First-principles data

compound	case	theory	remark	quadrupole coupling C_Q of ²H [MHz]	field-gradient asymmetry η
amorphous InGaZnO4 (a-InGaZnO4)	H atom (of a hydroxyl; nearest O at 0.974 and 2.32 Å; its O has Ga at 1.88 Å (which has 4 O), Zn at 2.09 Å (5 O), Zn at 2.25 Å (5 O)) at interstitial H (charge +1; as a hydroxyl; nearest metals Ga at 2.4 Å, Zn at 2.5 Å, Zn at 2.7 Å, Zn at 2.8 Å and Ga at 3.0 Å)	r2SCAN meta-GGA	such values missed their lab check, which had only other elements; a learned potential made the glass	0.272	0.05